DFT results

| Formula | Space group | System | Method | Remark | Result |
|---|---|---|---|---|---|
| H interstitial near the amorphous HfO2/amorphous InGaZnO4 interface | - | host a-InGaZnO4, depth from interface 1: 1.9 Å, bonded neighbors: 1 O at q = +1, 1 O at q = -1 | HSE06 | one site in one model; shallow levels aren't counted; its depth differs with its charge | charge state stable throughout the band gap of amorphous InGaZnO4 1 e |
| Si2CN4 | Aea2 | point defect F_i | r2SCAN with HSE06 band edges | a lower state may be missing; the guest may have taken a host atom's site | max. stable charge state q 0.00 e |
| reaction MoOCl4* + Al* → MoOCl3* + AlCl* on the Mo(321) surface | - | - | harmonic transition-state theory on RPBE//rev-vdW-DF2 | the path may rise further; only an estimate, as no saddle converged; further bonds break past the saddle | log₁₀(k1/s⁻¹), forward step, per site with θ = 1 for each adsorbed reactant, T = 200 °C 9.6; log₁₀(k1/s⁻¹), forward step, per site with θ = 1 for each adsorbed reactant, T = 300 °C 10.1; log₁₀(k1/s⁻¹), forward step, per site with θ = 1 for each adsorbed reactant, T = 400 °C 10.5; 300 °C reverse rate constant per site at unit coverages, log10(k/s⁻¹) -1.0 |
| vacancy of Hf beside a vacancy of S in free-standing monolayer 1T-HfS2 | - | - | HSE06 | such values missed their lab check | ε(2+/0) − Ev 0.57 eV; Ec − ε(2+/0) 1.61 eV; position of the +2/0 defect transition level relative to E_vac -6.49 eV; ε(0/2−) − Ev 1.66 eV; Ec − ε(0/2−) 0.52 eV; position of the 0/-2 defect transition level relative to E_vac -5.40 eV |
| beta-Si3N4 | - | point defect Si_N, charge +2, spin 1/2, on the N site with 3 Si at a mean 1.73 Å, about C1 symmetry, nucleus: Si with 3 N at 1.68 to 1.70 Å and 1 Si at 2.33 Å, 2.33 Å from the atom with the most spin | r2SCAN on HSE06 geometries | the isotropic part lacks core polarization | isotropic hyperfine constant a(²⁹Si) -75.8 MHz; ²⁹Si dipolar hyperfine coupling T (A∥ = a_iso + 2T) -17.6 MHz |
| cyclo[CH2CH2CH2CH2CH2CH]* + * → cyclo[CH2CH2CH2CH2CHCH]* + H* over Ru(0001) | - | - | optB88-vdW//rev-vdW-DF2 | not checked against measurements | reaction energy at infinite separation of the adsorbed species -0.35 eV |
| Ti2PbC MAX phase | - | - | r2SCAN | not checked against measurements | squared Drude plasma frequency (ħω_p)² along a 26.6 eV²; square of the intraband plasma energy along the c axis 7.16 eV² |
| 2H-MoS2 | P63/mmc | Zr on Mo's site, in the growth that favours it most, with chemical potentials relative to the elements of -2.75 eV for Zr and -0.32 eV for Mo | r2SCAN+rVV10 with HSE06 band edges | not checked against measurements | defect formation energy of the 0 charge state for EF at the valence band edge 1.62 eV; defect formation energy of the -1 charge state for EF at the valence band edge 1.99 eV; defect formation energy of the -2 charge state for EF at the valence band edge 2.79 eV; formation energy for EF in the middle of the band gap 1.25 eV |
| Si | - | point defect Mg_Si, charge -1, spin 1/2, about C3v symmetry, nucleus: Si with 4 Si at 2.35 to 2.36 Å, 5.77 Å from the atom with the most spin, mean of 3 alike | PBEsol on HSE06 geometries | the isotropic part lacks core polarization | isotropic hyperfine constant a(²⁹Si) -9.32 MHz; ²⁹Si dipolar hyperfine coupling T (A∥ = a_iso + 2T) -1.97 MHz |
| non-crystalline HfO2 with 6.7 surface OH groups per square nanometer | - | reaction C3H9Si* + H2O → C3H10OSi + H* at a full inhibitor layer of hexamethyldisilazane (bound by SiMe3(NHSiMe3) + H* → SiC3H9* + SiC3H11N; 2.5 per nm²), surface cell area 1.19 nm² | r2SCAN+rVV10 | one patch of a glass that a learned potential made | Si–O separation at the saddle point for the bond that forms 2.01 Å; H–O separation at the saddle point for the bond that forms 1.01 Å; dTS(O–H) of the bond cleaved in the reaction 1.55 Å; dTS(Si–O) of the bond cleaved in the reaction 1.82 Å; lower bound on the imaginary frequency of the transition state 175 cm-1 |
| the gas-phase dissociative ionization e⁻ + GaMe(SH) → GaMe + SH⁺ + 2 e⁻ | - | - | r2SCAN-D4//ωB97X-D3(BJ) | not checked against measurements | thermochemical threshold at 0 K 12.61 eV |
| single Mo atom on suspended single-layer 1H-NbS2 with one V_S in the top face | - | - | r2SCAN+rVV10 on rev-vdW-DF2 geometries | not checked against measurements; noisy, as this method makes the sheet falsely magnetic | penetration barrier through the sheet from the most stable site 2.10 eV |
| elementary step TiHNF* → TiNF* + H* at the N/Ti-terminated (100) surface of TiN | - | - | harmonic transition-state theory on RPBE//rev-vdW-DF2 | - | base-10 logarithm of the forward reaction rate constant in s⁻¹ at 200 °C -4.1; base-10 logarithm of the forward reaction rate constant in s⁻¹ at 300 °C -1.1; base-10 logarithm of the forward reaction rate constant in s⁻¹ at 400 °C 1.1; 300 °C reverse rate constant per site at unit coverages, log10(k/s⁻¹) 8.3 |
| deformation-type (intrinsic) stacking fault on (111) in a random fcc Cu0.917Si0.083 alloy | - | neglecting segregation | r2SCAN | this method missed its lab check | γSF -10.8 mJ/m² |
| interstitial C near the interface of SiO2 on the polar faces of 4H-SiC | - | 1.0 Å into the amorphous SiO2 from interface 1, the Si face, (0001), of 4H-SiC against SiO2, bonded to 1 H + 1 O + 1 Si at charge +2, bonded to 1 O + 3 Si at charge -2 | HSE06 | one site in one model; the defect moves or rebonds away from this site | total spin magnetization in charge state +2 0.00 Bohr magnetons; d(C–H), shortest bond of the C atom, q = +2 1.098 Å; IAO charge of the C atom, charge state +2 0.02 e |
| SiO2/Si(001) (model 2) | - | O atom (bonded to 2 Si at 1.61 to 1.62 Å with an angle of 124°; 5.0 Å into the amorphous SiO2 from the interface) in a stack | r2SCAN ΔSCF on HSE06 geometries | atoms' shifts narrowly missed their lab check; one small model of the interface | O 1s CLS vs. mean BE inside a-SiO2 -0.05 eV |
| tetragonal (P42/nmc) Hf0.5Zr0.5O2 with Al on 12.5% of the cation sites and F on 6.25% of the anion sites | - | stress-free, one quasi-random Hf14Zr14Al4O60F4 cell | r2SCAN+rVV10 | the tetragonal cell is distorted, and is tetragonal only on average | ρ 7.725 g/cm³; effective IR-active phonon frequency 230 cm-1 |
| LaClBr⁺ formation from gas-phase LaCl2Br (e⁻ + LaCl2Br → LaClBr⁺ + Cl + 2e⁻) | - | - | CCSD(T)//ωB97X-D3(BJ) | not checked against measurements | thermochemical threshold at 0 K 11.24 eV |
| wurtzite GaN alloyed with Lu at 16.7% of the cation sites | - | (0001) layer biaxially strained by -2%, one Ga40Lu8N48 quasirandom cell, no configurational averaging | r2SCAN+rVV10 | not checked against measurements | low-frequency dielectric constant for E ⊥ c, clamped cell 9.68; ε∥(0) for E ∥ c at fixed strain 11.11 |
| gaseous V(OH)3 | - | name: trihydroxovanadium | ωB97M-V//ωB97X-D3(BJ) | - | V(3d) character of the attached electron's orbital at the anion's equilibrium geometry 68 %; V(4s) character of the attached electron's orbital at the anion's equilibrium geometry 28 %; r.m.s. radius of the attached electron's orbital in the geometry-optimised anion 1.6 Å |
| reaction MoOCl(OH)(g) + e⁻ → MoO(OH)⁺(g) + Cl⁻(g) + e⁻ | - | - | B2GP-PLYP-D3(BJ)//ωB97X-D3(BJ) | not checked against measurements | thermochemical threshold at 0 K 8.70 eV |
| aqueous conversion of [MoF2(OH)3(H2O)]⁻ (octahedral, triplet) to [MoF2(OH)3]⁻ (trigonal bipyramidal, triplet) | - | reaction balanced with liquid water | ωB97M-V/SMD//B3LYP-D4 with 12 explicit outer waters and a learned potential's vibrations | not checked against measurements; unsure by about 10 kJ/mol | ΔG°(25 °C) 13.0 kJ mol⁻¹ |
| adsorbate reaction SiF* + H* ⟶ HF* + Si* on the (110) surface of tungsten | - | - | RPBE//rev-vdW-DF2 | not checked against measurements | reaction energy at infinite separation of the adsorbed species 1.97 eV |
| layered hexagonal (held flat) Al0.67Sc0.33N with Mg on 8.33% of the cation sites and O on 8.33% of the anion sites | - | stress-free, one quasi-random Al28Sc16Mg4N44O4 cell | r2SCAN | the same calculation in HSE06 missed its lab check | calculated VBM–CBM gap (counting any defect levels) 2.09 eV |
| (Al, Ge)-codoped HfO2 in the antipolar Pbca structure (12.5% and 6.25% cation substitution, respectively, with compensating vacancies at 3.12% of O sites) | - | 0 GPa, Hf26Al4Ge2O62 quasirandom supercell, single configuration | r2SCAN | not checked against measurements | shortest pseudocubic lattice parameter 5.000 Å; intermediate pseudocubic lattice constant 5.037 Å; length of the longest pseudocubic cell edge 5.145 Å |
| subsurface H interstitial at the Si-terminated (112) surface of tetragonal WSi2 | - | 1.2 H/nm², most stable site at depth ≤ 2.15 Å | BEEF-vdW on rescaled rev-vdW-DF2 geometries | the same calculation in rev-vdW-DF2 missed its lab check on pure metals | H solution energy relative to half a gas-phase H2 molecule (negative if exothermic) 0.87 eV; energy difference ΔE with respect to H at the surface adsorption site 1.45 eV |
| gas-phase ion-pair formation e⁻ + MoOCl(OEt) → MoCl(OEt)⁺ + O⁻ + e⁻ | - | - | PBE0-D3(BJ)//ωB97X-D3(BJ) | not checked against measurements | thermochemical threshold at 0 K 12.44 eV |
| 4H hexagonal Ag | - | - | r2SCAN | not checked against measurements | squared Drude plasma frequency (ħω_p)² along a 83.6 eV²; square of the intraband plasma energy along the c axis 85.0 eV² |
| glassy In2O3 | - | O atom (neighbours In at 2.15 Å (which has 6 O), In at 2.18 Å (5 O), In at 2.24 Å (4 O), In at 2.42 Å (5 O); 2.91 Å from the defect) at an O vacancy holding one H (charge +1; as H on metal; the missing O was bonded to 3 In; nearest metals In at 1.9 Å, In at 2.0 Å, In at 2.9 Å, In at 3.6 Å and In at 3.7 Å) | r2SCAN ΔSCF | not checked against measurements; a learned potential made the glass; without the cell's charged background, about 0.2 eV higher per unit of positive charge | O 1s core-level binding energy shift relative to the O average in the defect-free film 0.31 eV |
| isomerization of the cyclic adsorbate cyclo[C(CHC)CCHCHCH]* to ring-opened CCHCHCHCCHC* on Rh(211) | - | - | RPBE//rev-vdW-DF2 | not checked against measurements | reaction energy at infinite separation of the adsorbed species -0.28 eV |
| In-terminated InAs(001)/HfO2 heterostructure | - | model's 18 O atoms bonded to four Hf in the amorphous HfO2 in a stack | PBEsol on HSE06 geometries | atoms' shifts narrowly missed their lab check; one small model of the interface | mean initial-state O 1s binding energy shift relative to the average in the amorphous HfO2 interior 0.24 eV; lower end of the range of initial-state O 1s binding energy shifts from the average line inside the amorphous HfO2 -0.28 eV; max. initial-state O 1s BE shift (vs. mean BE inside the a-HfO2) 0.54 eV |
| 4H-SiC | P63mc | Mg on Si's site, 4H polytype, charge +1, spin 3/2, on the quasi-cubic site of Si, about C3v symmetry, nucleus: C with 3 Si at 1.86 Å and 1 Mg at 2.16 Å, with the most spin, mean of 4 alike | HSE06 | - | A_iso(¹³C) 13.2 MHz; axial component b of the carbon-13 hyperfine tensor (A∥ = a + 2b) 14.6 MHz; spin density integrated over the atom's Voronoi cell 0.471 electrons; Ns↑ − Ns↓ in the atom's PAW sphere 0.014 electrons; integrated p spin density inside the atomic PAW sphere 0.257 electrons |